Density, by material and method

YbAgGe (P-62m)
- calculated, r2SCAN: 9.49 g/cm³
- calculated, PBEsol: 9.84 g/cm³
- experiment: 9.801 g/cm³ (ZrNiAl type, 298 K, from lattice constants)

LaO(OH) (P21/m)
- calculated, r2SCAN: 5.31 g/cm³
- calculated, PBEsol: 5.459 g/cm³
- experiment: 5360 kg/m³, or 5.36 g/cm³ (monoclinic)

Fe2P (P-62m)
- calculated, r2SCAN: 7.21 g/cm³
- calculated, PBE: 7.11 g/cm³
- calculated, PBEsol: 7.377 g/cm³
- experiment: 6.8 g/cm³ (hexagonal, 298 K)
- experiment: 6.9 g/cm³ (hexagonal, theoretical density)
- experiment: 6.77 g/cm³ (Fe2P type)
- experiment: 6.85 g/cm³

Heusler Co2HfSn (Fm-3m)
- calculated, PBEsol: 11.74 g/cm³
- calculated, PBE: 11.24 g/cm³
- calculated, r2SCAN: 11.45 g/cm³
- experiment: 11.56 g/cm³ (AlCu2Mn type, X-ray density)